First-principles data

InGaZnO₄ (amorphous, low density, 5.24 g/cm³), Ga atom (bonded to 4 O; 3.21 Å from the defect) at interstitial H (charge +1; as a hydroxyl; nearest metals Zn at 2.5 Å, In at 2.7 Å, Ga at 3.2 Å, Ga at 3.4 Å and Zn at 3.5 Å); r2SCAN (remark: not checked against measurements; a learned potential made the glass; without the cell's charged background, about 0.2 eV higher per unit of positive charge; with the core hole its sign may differ); Ga 1s BE shift (initial state only) vs. mean Ga BE of the defect-free film: 0.25 eV; initial-state Ga 1s core-level binding energy shift relative to the same atom in the defect-free structure: 0.14 eV